Calculated properties

post-reaction complex of the ligand exchange GaF3 + BH3 → GaHF2 + BH2F in the gas phase, multiplicity: singlet; PW6B95-D3(BJ)//ωB97X-D3(BJ) (remark: not checked against measurements); enthalpy relative to the separated reactants at 298 K -185.3 kJ mol⁻¹
the reactant complex of the gas-phase addition WO2Cl2 + HCHO → W(HCOO)(OH)Cl2, singlet; ωB97M-V//ωB97X-D3(BJ) (remark: not checked against measurements; strong spin-orbit coupling is left out); enthalpy relative to the separated reactants at 298 K -42.1 kJ mol⁻¹
product complex for WF6 + HOSiH2OSiH2OH → W(OSiH2OSiH2OH)F5 + HF in the gas phase, singlet; path: proton relay through the neighboring OH; second reactant: a molecular model of a pair of neighbouring silanols; surface modeled: silica; PBE0-D3(BJ)//ωB97X-D3(BJ) (remark: not checked against measurements); enthalpy relative to the separated reactants at 298 K -55.1 kJ mol⁻¹
reactant complex of the gas-phase ligand exchange Ru(CH3)Cp(CO)2 + AlH3 → RuHCp(CO)2 + AlH2(CH3), multiplicity: singlet; PW6B95-D3(BJ)//ωB97X-D3(BJ) (remark: not checked against measurements); enthalpy relative to the separated reactants at 298 K -31.1 kJ mol⁻¹
reactant complex of the gas-phase abstraction Ir(acac)(cod) + H → Ir(cyclo[CH2CH2CHCHCH2CHCHCH])(acac) + H2, doublet; acac: acetylacetonate, cod: 1,5-cyclooctadiene; PW6B95-D3(BJ)//ωB97X-D3(BJ) (remark: not checked against measurements); enthalpy relative to the separated reactants at 298 K -121.2 kJ mol⁻¹
the product complex of the gas-phase reaction Si(CH3)2(N(CH3)2)2 + Si(O)(OSiH3)3 → Si(CH2)(CH3)(N(CH3)2)2 + Si(OH)(OSiH3)3, doublet; second reactant: a molecular model of a non-bridging oxygen, which is an Si-O radical; surface modeled: silica; ωB97M-V//ωB97X-D3(BJ) (remark: not checked against measurements); enthalpy relative to the separated reactants at 298 K -135.7 kJ mol⁻¹
the product complex of the gas-phase ligand exchange AlF3 + AlH3 → AlHF2 + AlH2F, singlet; r2SCAN-D4//ωB97X-D3(BJ) (remark: not checked against measurements); enthalpy relative to the separated reactants at 298 K -213.7 kJ mol⁻¹
the reactant complex of the gas-phase protolysis MoO2I2 + CH3OH → MoO2(CH3O)I + HI, singlet; PBE0-D3(BJ)//ωB97X-D3(BJ) (remark: not checked against measurements); enthalpy relative to the separated reactants at 298 K -37.5 kJ mol⁻¹
precursor complex for gas-phase conversion of MoCl5 and Si(NH2)4 into Mo(NH2)Cl4 and SiCl(NH2)3, doublet; second reactant: a molecular model of an amino group; surface modeled: silicon nitride; PBE0-D3(BJ)//ωB97X-D3(BJ) (remark: not checked against measurements); enthalpy relative to the separated reactants at 298 K -113.7 kJ mol⁻¹
post-reaction complex of the ligand exchange Al(CH3)2Cl + Zn(C2H5)2 → Al(C2H5)(CH3)Cl + Zn(C2H5)(CH3) in the gas phase, multiplicity: singlet; ωB97M-V//ωB97X-D3(BJ) (remark: not checked against measurements); enthalpy relative to the separated reactants at 298 K -60.2 kJ mol⁻¹
the product complex of the gas-phase ligand exchange IrCl3 + BH3 → IrHCl2 + BH2Cl, triplet; PW6B95-D3(BJ)//ωB97X-D3(BJ) (remark: not checked against measurements; a run didn't converge; strong spin-orbit coupling is left out); enthalpy relative to the separated reactants at 298 K -181.3 kJ mol⁻¹
post-reaction complex of the gas-phase protolysis RuF5 + N2H4 → Ru(NH2NH)F4 + HF, spin multiplicity 4; PW6B95-D3(BJ)//ωB97X-D3(BJ) (remark: not checked against measurements; spin-contaminated); enthalpy relative to the separated reactants at 298 K -207.5 kJ mol⁻¹
reactant complex of the gas-phase reaction Al(CH3CH(CH3)O)(CH3)2 + cyclo[NHSiH2NHSiH2] → Al(NHSiH2NHSiH2OCH(CH3)2)(CH3)2, singlet; second reactant: a molecular model of a silazane ring of two Si; surface modeled: silicon nitride; PBE0-D3(BJ)//ωB97X-D3(BJ) (remark: not checked against measurements; a structure keeps a stray imaginary mode); enthalpy relative to the separated reactants at 298 K -94.4 kJ mol⁻¹
pre-reaction complex for the gas-phase abstraction reaction ZnCl2 + SiCl3 → ZnCl + SiCl4, spin-1/2 state; ωB97M-V//ωB97X-D3(BJ) (remark: not checked against measurements); enthalpy relative to the separated reactants at 298 K -21.9 kJ mol⁻¹
an intermediate of the gas-phase oxidative addition MoCp(CO)(NO) + H2 → MoH2Cp(CO)(NO), singlet, with both the old and the new bonds; ωB97M-V//ωB97X-D3(BJ) (ωB97X-V for some structures) (remark: not checked against measurements); enthalpy relative to the separated reactants at 298 K -113.7 kJ mol⁻¹
the reactant complex of the gas-phase reaction Al(CH3CH(CH3)O)(CH3)2 + HOSiH2OSiH2OH → Al(OSiH2OSiH2OH)(CH3CH(CH3)O)(CH3) + CH4, singlet; second reactant: a molecular model of a pair of neighbouring silanols; surface modeled: silica; ωB97M-V//ωB97X-D3(BJ) (remark: not checked against measurements); enthalpy relative to the separated reactants at 298 K -121.4 kJ mol⁻¹